Simulation summary

| formula | system | theory | remark | result |
|---|---|---|---|---|
| tungsten on gallium's site with extra hydrogen near the interface of amorphous SiO2 on amorphous InGaZnO4, model 2 | z = 2.5 Å into amorphous InGaZnO4, with z = 0 at interface 1 | r2SCAN | one site in one model; one charge is only metastable; the glass itself may hold the carrier; the passivant doesn't stay bonded at the defect; includes a wider rearrangement of the stack; an unsure charge correction; its depth differs with its charge; the same calculation in HSE06 missed its lab check | transition level above valence band of amorphous InGaZnO4 (+4/+3) 2.29 eV; transition level above valence band of amorphous InGaZnO4 (+4/+2) 1.89 eV; transition level above valence band of amorphous InGaZnO4 (+2/+1) 2.27 eV |
| an O vacancy with added NH near the interface of amorphous Al2O3 on amorphous InGaZnO4 | 2.0 Å into the amorphous Al2O3 from interface 1 | HSE06 | one site in one model; a metastable level; the glass itself may hold the carrier; includes a wider rearrangement of the stack; this method missed its lab check | transition level above valence band of amorphous InGaZnO4 (+2/+1) 2.50 eV |